amorphous InGaZnO4 of low density (5.24 g/cm³), O atom (bonded to 2 Ga and 1 Zn; 3.00 Å from the defect) at interstitial H (charge -1; as H on metal; nearest metals Ga at 1.6 Å, Ga at 2.5 Å, In at 2.7 Å, Ga at 3.2 Å and Ga at 3.8 Å); HSE06 on r2SCAN geometries (remark: such values missed their lab check; a learned potential made the glass; usually not the lowest form at this charge); quadrupole coupling C_Q of ¹⁷O: 5.53 MHz